Calculations on RuIr2Te6 (space group C2/m) with DFT (r2SCAN) yield a N(EF) of 0.14 per eV per atom.